TASK predicts that an oxygen vacancy close to the Si(001)–SiO2 interface in structural model 2 (z = 0.2 Å into a-SiO2 (z = 0 at interface 1), bonding neighbors: 2 Si) (remark: one site in one model; one charge is only metastable; not converged with the cell's size; the same calculation in HSE06 missed its lab check) has a +2/+1 CTL with respect to the VBM of Si of -0.60 eV and a +2/0 CTL with respect to the VBM of Si of -1.49 eV. HISS predicts that a near-interfacial V_Si center in a Si4O5N2-on-Si(001) stack (depth 1.8 Å in Si (interface 2), site coordinated by 4 Si) (remark: one site in one model; one charge is only metastable; includes a wider rearrangement of the stack; not converged with the cell's size; the same calculation in HSE06 missed its lab check) has a -1/-2 CTL with respect to the VBM of Si of 1.62 eV.